compound, system, functional, remark, smallest Ti-O separation for Ti atoms having 6 neighbors [Å], longest Ti–O contact around Ti in 6-fold coordination [Å], Ti–Cl bond length at 6-coordinated Ti [Å]
monolayer TiOCl₂ (NbOI₂ type), "polar input structure, geometry optimized", r²SCAN+rVV10, not checked against measurements; another form is lower than the polar one, 1.68, 2.06, 2.42